Simulation summary

monoclinic HfO2 (space group P21/c), Ir on Hf's site, charge 0, spin 1/2, about C1 symmetry, nucleus: Hf with 7 O at 2.05 to 2.29 Å, 3.35 Å from the atom with the most spin by PBEsol on HSE06 geometries -> Voronoi atomic spin population ρ 0.002 electrons
4H-SiC, P-for-Si substitution adjacent to a vanadium-for-Si substitution, 4H polytype, charge 0, spin 1, on the quasi-cubic site of Si and the quasi-cubic site of Si, about C1 symmetry, nucleus: Si with 4 C at 1.85 to 1.90 Å, 3.09 Å from the atom with the most spin by PBEsol on HSE06 geometries -> Voronoi atomic spin population ρ 0.013 electrons